rev-vdW-DF2 on r²SCAN+rVV10 geometries run on Si44N62H26 supercell representing amorphous SiN:H with 20 at% H, one Ar atom, at the bottleneck found in one amorphous cell, encircled by 6 Si and 6 N atoms, centered 1.03 Å from the closest unperturbed network atom, Ar and H making the closest contact at 2.16 Å (remark: not checked against measurements; the glass is a bond-switching model) finished: barrier to permeation (highest point of the easiest path through the glass, relative to the free gas) = 4.07 eV, barrier to diffusion (highest point of the easiest path through the glass, relative to the lowest site) = 4.38 eV
r²SCAN+rVV10 run on hydroxylated m-ZrO2(-111) at a bridging OH coverage of 4.5 nm⁻², surface O atom (bonded to H and Zr, and to Si of the adsorbate; donating an H bond to I; 0.7 Å above the adsorbate-free surface's top heavy atom) beside reacted SiH2I2 (split into SiH2 (on O and Zr), I (on Zr) and I (with no bond to the surface)), adsorbed at a surface density of 0.75 × 10¹⁴ per cm² (remark: other products may be lower) finished: bond length O-H = 1.01 Å, bond length O-Zr = 2.37 Å, bond length O-Si (to the adsorbate) = 1.66 Å, hydrogen-bond length from H to its acceptor (donated to I) = 2.36 Å
HSE06-D3(BJ)//r²SCAN+rVV10 run on a-SiO2 with 1.4 free OH/nm², ligand transfer O* + PCl3 → O-PCl2* + Cl*, which hands Cl to a top Si atom (originally bonded to 4 O), surface unit cell of 1.45 nm² (remark: not checked against measurements; one patch of a glass that a learned potential made; the site is in a strained three-membered ring; the surface is metastable, as it has a lower form) finished: adsorption energy before reaction (negative if bound) = -0.57 eV, reaction energy (from the separated reactants to the product) = -1.68 eV, reaction energy (from the separated reactants to the product, at the best site found) = -1.82 eV
r2SCAN meta-GGA run on amorphous InGaZnO_x (In/Ga/Zn molar ratio 4/2/3), O atom (neighbours Ga at 1.90 Å (which has 4 O), Ga at 1.99 Å (4 O), In at 2.19 Å (5 O), In at 2.54 Å (5 O); 2.11 Å from the defect) at an O vacancy (charge +2; the missing O was bonded to 3 In; nearest metals In at 2.3 Å, In at 2.4 Å, In at 2.7 Å, Ga at 3.0 Å and Zn at 3.1 Å) (remark: not checked against measurements; a learned potential made the glass; includes a lasting rearrangement of the glass; without the cell's charged background, about 0.2 eV higher per unit of positive charge; with the core hole its sign may differ) finished: initial-state O 1s binding-energy shift (relative to its element's mean in the defect-free film) = 0.69 eV, initial-state O 1s binding-energy shift (relative to the same atom without the defect) = 0.80 eV
rev-vdW-DF2 run on clean Si(111)-2×2 with adatoms, band of the symmetric Si-H stretch of SiH3 bonded to Si (one mode per cell) at the reacting site after the step SiH4(g) → SiH3* + H* (at an adatom and the nearest rest atom (bare Si and bare Si)), 1.5 nm² supercell (remark: the product may have lower forms) finished: mean length of the stretching bonds = 1.498 Å
PBE0-D4//rev-vdW-DF2 run on solid Ti(C5H5)(C3H3N2)Cl2 (C3H3N2 has SMILES c1cn[n-]c1), molecular solid, Pbca (No. 61), 8 formula units per unit cell (remark: the same calculation in rev-vdW-DF2 missed its lab check on differences between like compounds) finished: static sublimation energy (no vibrations) = 101.2 kJ/mol, sublimation enthalpy at 298 K (estimated as the static energy minus 2RT) = 96.2 kJ/mol, D4 dispersion part of the static sublimation energy = 92.9 kJ/mol
LAK on r²SCAN geometries run on amorphous In-Zn oxide (In:Zn = 2:1), O atom (bonded to 4 In; 3.28 Å from the defect) at interstitial H (charge -1; as H on metal; nearest metals In at 1.9 Å, In at 1.9 Å, In at 3.0 Å, In at 3.1 Å and In at 3.4 Å) (remark: such values missed their lab check; a learned potential made the glass; the structure isn't a minimum in HSE06; usually not the lowest form at this charge) finished: quadrupole coupling C_Q of ¹⁷O = 2.56 MHz
HSE06 ΔSCF on r²SCAN geometries run on amorphous InGaZnO4 of low density (5.53 g/cm³), O atom (neighbours Ga at 1.85 Å (which has 4 O), Ga at 1.89 Å (4 O), Zn at 2.03 Å (4 O); 2.53 Å from the defect) at an O vacancy (charge +2; the missing O was bonded to 1 In, 1 Ga and 1 Zn; nearest metals Zn at 2.4 Å, In at 2.5 Å, Ga at 2.7 Å, Zn at 3.0 Å and In at 3.2 Å) (remark: not checked against measurements; a learned potential made the glass; without the cell's charged background, about 0.2 eV higher per unit of positive charge) finished: core-level O 1s binding-energy shift (relative to its element's mean in the defect-free film) = 1.38 eV
PBE0-D4//rev-vdW-DF2 run on solid MoOF4, chain structure, space group P21/c, 8 formula units per primitive cell (remark: the same calculation in rev-vdW-DF2 missed its lab check on differences between like compounds; melting and decomposition are ignored) finished: log10 of the vapor pressure in Pa (-75 °C) = -1.8, log10 of the vapor pressure in Pa (-25 °C) = 1.5, log10 of the vapor pressure in Pa (25 °C) = 3.7, sublimation temperature at a vapor pressure of 1 Torr = 261 K
r²SCAN-D4//ωB97X-D3(BJ) run on gas-phase ion-pair formation e⁻ + AlCl(OiPr) → AlCl⁻ + OiPr⁺ (rearranged) + e⁻ (remark: not checked against measurements) finished: thermochemical threshold energy at 0 K = 8.37 eV
DFT (PBEsol) run on perovskite SrTiO3, stress-free, space group R3c, pseudocubic axes a ≤ b ≤ c (remark: not checked against measurements; its symmetry isn't settled) finished: mean bond angle at the anions that join octahedra = 170.4 degrees, largest deviation of a cell angle from 90° = 0.1 degrees
r²SCAN with semicore states run on amorphous InGaZnO_x (In/Ga/Zn molar ratio 3/2/1), O atom (bonded to 3 In and 1 Ga at 1.87 to 2.40 Å), quenched structure 1, no defects (remark: such values missed their lab check; a learned potential made the glass) finished: quadrupole coupling C_Q of ¹⁷O = -2.51 MHz
rev-vdW-DF2 run on HN(CH3)2* on Al-terminated RuAl(100) (remark: this method missed its lab check on binding energies) finished: harmonic free energy of adsorption at 10 Pa (200 °C) = 0.16 eV, harmonic free energy of adsorption at 10 Pa (300 °C) = 0.42 eV, harmonic free energy of adsorption at 10 Pa (400 °C) = 0.67 eV
ωB97M-V/SMD//B3LYP-D4 run on second intermediate in the aqueous cleavage of the Si-O bond of SiF3-OGe(OH)3 (a cluster model of SiGe's oxide) by HF with H3O⁺, 3 further explicit waters, etchant at 1 mol/L, its parts already together, associative path; at this point: adduct finished: Si-O Wiberg bond order (bond to the leaving group) = 0.50, intrinsic atomic orbital charge on the central Si = 1.99 e, intrinsic atomic orbital charge on the leaving O = -0.91 e
RPBE//rev-vdW-DF2 run on Pt(111) with adsorbed C2H6 (remark: the same calculation in rev-vdW-DF2 missed its lab check) finished: adsorption energy (negative if bound) = 0.20 eV, formation energy (against CH4(g) and H2(g)) = 1.03 eV
r²SCAN+rVV10 run on CH2F2 adsorbate on a hydroxylated monoclinic HfO2(-111) surface with terminal and bridging OH coverages of 2.3 and 2.3 per nm², respectively, molecular adsorption, coverage 0.76 nm⁻² (remark: not checked against measurements) finished: adsorption energy (negative if bound) = -0.77 eV
ωB97M-V/SMD//B3LYP-D4 run on OH⁻-mediated Sn–O bond scission in the SnO2 model cluster Sn(OH)3-OSn(OH)3 in water, explicit solvation by 6 extra waters, 1 molar etchant, hydrolytic mechanism (remark: this method missed its lab check; includes the metal's uptake of water; the metal may hold too few waters; forms with a further bridge, which can be much lower, were left out) finished: electronic energy of the reactant complex relative to the separated reactants = -264.1 kJ/mol, electronic energy of the transition state relative to the separated reactants (Sn-O breaks) = -213.7 kJ/mol, electronic energy of the product complex relative to the separated reactants = -215.4 kJ/mol
r²SCAN+rVV10 on rev-vdW-DF2 geometries run on bare wurtzite ZnO(10-10), ordered monolayer of the phosphonic acid C8H19O3P (R-PO(OH)2 → RPO3H* + H*, R = octyl, H* on a surface anion), 2.39 molecules/nm², 2 per cell (remark: this kind of calculation missed its lab check; such changes were mostly too negative; protons moved, so the layer isn't quite the equation's product) finished: change in work function on coating (the step in the vacuum level, with no band bending) = -0.03 eV
r²SCAN molecular dynamics run on rearranged a-Si3N4 slab with NH2 and NH species, one impact of a neutral 25 eV Ar atom, incident along the normal, on a line that passes 1.32 Å from N 3.1 Å below the top and 1.86 Å from N 2.8 Å below the top, slab at 0 K, depths below the host's highest atom, negative above it (remark: one trajectory, not a mean; a learned potential made the glass) finished: gain in potential energy (at 1.2 fs) = -0.03 eV, gain in potential energy (at 7.1 fs) = -0.02 eV, gain in potential energy (at 13 fs) = 0.10 eV, gain in potential energy (at 19 fs) = 1.02 eV, gain in potential energy (at 25.2 fs) = 4.86 eV, gain in potential energy (at 33.8 fs) = 13.09 eV
ωB97M-V//ωB97X-D3(BJ) run on the gas-phase dissociative ionization e⁻ + SeO2F → SeO2⁺ + F + 2 e⁻ (remark: not checked against measurements) finished: thermochemical threshold energy at 0 K = 13.38 eV
HSE06-D3(BJ)//r²SCAN+rVV10 run on OH-terminated wz-CoO(0001), 5.7 bridge-bonded OH per nm², a model for cobalt's native oxide, reaction O-H* + Ru(EtCp)2 → O-Ru(EtCp)* + EtCpH (Ru(EtCp)2 = bis(ethylcyclopentadienyl)ruthenium) at a full inhibitor layer of aniline (bound by aniline + OH* → C6H6N* + H2O; 3.6 per nm²), less one molecule per cell,, 1.40 nm² surface unit cell (remark: not checked against measurements; the reference layer relaxed to a lower form) finished: transition-state energy (relative to the separated reactants) = 2.62 eV, activation barrier (from the adsorbed state) = 3.73 eV, shift of the transition-state energy by the inhibitor (inhibited less uninhibited surface, each at its best site) = 1.44 eV, reaction energy (from the separated reactants to the adsorbed products) = 1.61 eV, reaction energy (from the separated reactants to the separated products) = 1.89 eV
transition-state theory on r²SCAN+rVV10 run on bare (111) face of copper, (cyclopentadienyl)tris(dimethylamido)hafnium adsorbed on a full inhibitor layer of pyrrole (bound by pyrrole → C4H4N* + ½ H2; 4.0 per nm²), 1.48 nm² supercell, gas pressure 10 Pa (remark: not checked against measurements; with estimated vibrations) finished: log10 of the equilibrium fractional coverage by the intact molecule, ignoring reactions (250 °C) = -7.3
DD-PBE0 on HSE06 geometries run on wurtzite aluminum nitride [No. 186], vacancy-H pair (V_N–H_i), charge -1, spin 1/2, about C1 symmetry, nucleus: Al with 3 N at 1.90 to 1.92 Å, with the most spin finished: quadrupole coupling eQVzz/h of ²⁷Al = -3.32 MHz, net spin on the atom (in its Voronoi cell) = 0.181 electrons
r²SCAN on r²SCAN+rVV10 geometries run on slab model of the orthorhombic Pca21 Hf0.5Zr0.5O2 (001) surface (free-standing, 4 cation layers), adsorbed OH⁻/H⁺ pairs at 1 per 26 Å² (anion on the positive face, cation on the negative), alternately stacked Hf and Zr planes, polar direction parallel to c (remark: not checked against measurements; rough, as the bare film leaves this phase) finished: energy change from the bare film (per pair of charges put on the faces, taking up H2O, negative if favorable) = -0.802 eV